Calculated properties

crystal  system  method  remark  ZPE correction to the activation energy [eV]  zero-point vibrational energy correction to the reaction energy, final state the separated products [eV]
Si(100)-(2×1), with one Br on each dimer atom  etch step (*Si)2SiBr2 → the surface without it + SiBr2(g) (SiBr2 leaving; once the site has reacted with 1 HBr), 1.18 nm² cell  r²SCAN+rVV10  includes the strain of a crowded layer  -0.07  -0.08